rhombohedral InSc3O6 (R3, No. 146), Vac(O)^{×} / DFT (r2SCAN) / change in net spin moment caused by a single vacancy 0.00 μB
rhombohedral ZnInGaO4 (indium gallium zinc oxide) (R3m, No. 160), Vac(O)^{×} / DFT (r2SCAN) / change in net spin moment caused by a single vacancy 0.00 μB
monoclinic strontium aluminate, Vac(O)^{×} / r2SCANh / change in net spin moment caused by a single vacancy 0.00 μB
orthorhombic Zn3Pt5 (Cmmm, No. 65), Vac(Pt)^{×} / DFT (r2SCAN) / change in net spin moment caused by a single vacancy 0.00 μB